Q: What does HSE06 on r2SCAN geometries give for an H atom (neighbours In at 1.83 Å (which has 5 O), In at 2.15 Å (5 O); nearest O at 2.47 and 2.55 Å) at an O vacancy holding one H (charge -1; as H on metal; the missing O was bonded to 3 In and 1 Zn; nearest metals Zn at 1.7 Å, In at 2.0 Å, In at 2.3 Å, In at 2.3 Å and Zn at 3.0 Å) in amorphous InGaZnO4 (remark: such values missed their lab check, which had only other elements; a learned potential made the glass; it may ionize in a larger cell; metals trap two of the electrons, and in HSE06 such forms are almost never as stable as charge +1)?
A: The NQCC C_Q for ²H is 0.056 MHz and the η<sub>Q</sub> is 0.23.